- rhombohedral NaLa3RuO6 (R-3c, no. 167): hybrid DFT (HSE06) IR intensity of the strongest mode (HSE06) 1681 km/mol per formula unit, total IR intensity per unit volume (HSE06) 56.55 km/mol per Å³, relative contribution of the most intense peak to the total infrared intensity at the HSE06 level 20 %, maximum phonon frequency ω_max at Γ (HSE06, no NAC) 565 cm^-1
- rhombohedral Ga2Al3 (R-3m, no. 166): DFT (r2SCAN) D_calc 4.42 g/cm3, energy relative to the most stable decomposition products 44 meV per atom, cohesive energy 3.25 eV atom⁻¹, electronic DOS g(EF) 0.37 per eV per atom
- cubic AlHf4S8 (F-43m, no. 216): r2SCAN+rVV10 width of the spectral range with hyperbolic behavior 0.00 eV, chroma 15, perceptual lightness L* 48, color coordinate a* 1, color coordinate b* -15, lowest of the three principal plasma energies 2.30 eV
- orthorhombic PHF4 (Cmcm, no. 63): r2SCAN+rVV10 D_calc 2.53 g/cm3, energy relative to the most stable decomposition products 22 meV per atom, cohesive energy 3.86 eV atom⁻¹
- rhombohedral MgAl3 (R-3m, no. 166): DFT-PBEsol net magnetic moment μ 0.00 μB per atom
- K2ZnSnSe4 (P4/nbm): DFT (r2SCAN) net magnetic moment μ 0.00 μB per atom
- Sc3CoGa2Al9 (P4/mmm): DFT (r2SCAN) net magnetic moment μ 0.00 μB per atom
- tetragonal Zn2Ga2Te3(001) slab (I41/amd, no. 141): r2SCAN+rVV10 surface energy 0.56 J m⁻²
- Tl2Sb2O(PO4)2 (P21/c), (011) surface: DFT-PBEsol surface energy 0.17 J m⁻²
- tetragonal Cu4BeZn3 (P4/mmm, no. 123): DFT (r2SCAN) signed spin polarisation of the current (majority +, minority −) 0.00 %, smallest unscreened plasma frequency for any polarisation direction 8.22 eV, free-carrier plasma frequency along the direction where it is highest 8.66 eV, ρ × λ 8.2 10⁻¹⁶ Ω m², ρλ along the best axis 7.8 10⁻¹⁶ Ω m², product of bulk resistivity and mean free path along the least favourable axis 9.1 10⁻¹⁶ Ω m²
- Hg2Ni3O8 (C2/m): r2SCAN+U+rVV10 E_f -0.62 eV atom⁻¹
- monoclinic SiO2 (C2/c, no. 15): DFT (r2SCAN) E_f -2.99 eV atom⁻¹ [observed: SiO2 (low quartz (α), P3121): formation enthalpy -910.7 kJ/mol, or -3.1463 eV/atom (298 K)]
- tetragonal Fe2CoIr (P4/mmm, no. 123): DFT (r2SCAN) net magnetic moment μ 2.29 μB per atom
- cubic La3Au3Bi2Sb2 (I213, no. 199), temperature: 900, bands: hse06, carriers: holes, doping: 19: perturbation theory (r2SCAN) high-frequency dielectric constant used as input to AMSET 25.8
- orthorhombic Zn2PN3 (Cmc21, no. 36): r2SCAN+rVV10 shear modulus 104 GPa, Young's modulus 266 GPa
- monoclinic SrMn4Be10As10 (C2/m, no. 12): DFT (r2SCAN) net magnetic moment μ 0.00 μB per atom
- tetragonal PaHf (P4/mmm, no. 123): DFT (r2SCAN) net magnetic moment μ 0.00 μB per atom
- orthorhombic Li3GaGe2 (Cmcm, no. 63): r2SCAN+rVV10 D_calc 4.01 g/cm3, energy relative to the most stable decomposition products 81 meV per atom, cohesive energy 2.94 eV atom⁻¹, electronic DOS g(EF) 0.21 per eV per atom
- tetragonal ZnGa2GeN4 (I-42m, no. 121): a fit to the RPA's screening (on r2SCAN's bands) inverse screening length 1.43 Å⁻¹
- orthorhombic Nd2PdPtO5 (Pna21, no. 33): DFT (r2SCAN) (remark: 4f moments left out) net magnetic moment μ 0.00 μB per atom
- orthorhombic Mg3WN4 (Pmn21, no. 31): hybrid DFT (HSE06) calculated band gap Eg 4.83 eV
- tetragonal CaMgCoH6 (P4/nmm, no. 129): DFT (r2SCAN) cell volume per atom 8.2 Å³/atom
- orthorhombic Fe7Te6 (Cmm2, no. 35), double counting: fixed, bands: r2scan, kelvin: 600: r2SCAN+DMFT at 600 K with a fixed double counting sensitivity of the electrical resistivity to a factor-of-ten decrease in the assumed scattering rate 1 %, DMFT power factor in the paramagnetic state at 600 K 0.5 μW/(cm K²), paramagnetic DMFT electronic thermal conductivity at 600 K 3.7 W/m-K
- triclinic Cs4Zn2SnGeTe8 (P-1, no. 2): r2SCAN+rVV10 shear modulus 7 GPa, Young's modulus 19 GPa
- LaBeB3O7 (Pc): DFT (r2SCAN) net magnetic moment μ 0.00 μB per atom
- orthorhombic Co2P(110) slab: DFT (r2SCAN) WF 4.70 eV
- orthorhombic RbCu2VTe4 (Ama2, no. 40): r2SCAN+rVV10 cell volume per atom 29.6 Å³/atom
- trigonal AlVO4 (P3121, no. 152): r2SCAN+U D_calc 2.54 g/cm3, energy relative to the most stable decomposition products 32 meV per atom
- hexagonal Sc2Ru3Si (P63/mmc, no. 194): DFT (r2SCAN) shear modulus 60 GPa, Young's modulus 163 GPa
- orthorhombic KC4 (Immm, no. 71): r2SCAN+rVV10 bulk modulus B0 61 GPa
- orthorhombic Lu3GeS2 (Immm, no. 71): r2SCAN, from the optical spectrum ħω_p (Drude) 4.43 eV
- rhombohedral ZrTi3N3 (R3m, no. 160): linear response in r2SCAN EPC constant λ 0.53